Computed values

| Formula | System | Theory | Kinetic energy of the GaCl along the normal (at 292.51 fs) [eV] |
|---|---|---|---|
| surface obtained by adding 1.5 Cl atoms per nm² to the bare (110) face of GaAs | recoil ejection of GaCl from the surface, kick along the outward normal to the group GaCl as a whole, which has 3 Ga-As bonds to the surface and whose Ga lies 1.79 Å below the highest atom, 1.35 nm² cell at 0 K, one trajectory after a recoil of 5.022 eV | r2SCAN molecular dynamics | 0.09 |